Calculated properties

Within r2SCAN+rVV10, 2H-MoTe₂ (P63/mmc) doped on the Te site to S/(S + Te) = 6.25% (1.6×10²¹ cm⁻³) (bulk vdW solid, neutral dopant array, undoped-host lattice parameters from r2SCAN+rVV10, site point group 3m) (remark: not checked against measurements) is found to have an average distance from S to its nearest neighbors of 2.431 angstrom, a displacement Δr of S relative to the host lattice site of 0.34 angstrom and an average nearest-neighbor distance of the replaced atom in the undoped crystal of 2.722 angstrom.
2H-WSe₂ (space group P63/mmc) with S replacing 1% of the Se atoms (3.2×10²⁰ cm⁻³) (bulk vdW solid, neutral dopant array, undoped-host lattice parameters from r2SCAN+rVV10, site point group 3m) was studied in r2SCAN+rVV10 (remark: not checked against measurements), where its average distance from S to its nearest neighbors equals 2.411 angstrom, its displacement Δr of S relative to the host lattice site equals 0.17 angstrom and its average nearest-neighbor distance of the replaced atom in the undoped crystal equals 2.533 angstrom.